At the DD-PBE0 + transition-state theory with r²SCAN prefactors level, hydrogen interstitial (H_i) in a-In-Ga-Zn-O with In:Ga:Zn = 2:1:2 (remark: a learned potential made the glass; the activation energy is too high, to judge by measurements) shows a standard deviation over samples of the activation energy of the defect's diffusivity (charge +1, 100 to 400 °C) of 0.18 eV.